Simulation summary

## bare TiN(100) following hydrogen adsorption, 2.8 × 10¹⁴ cm⁻² H added, periodic surface cell, 0.71 nm² in area
r²SCAN+rVV10 results
remark: from a provisional projection
arithmetic mean of the H-Ti ICOHP over added H atoms bonded to 1 Ti: -3.41 eV
ICOBI bond index of the H–Ti bonds, averaged over added H with Ti coordination number 1: 0.72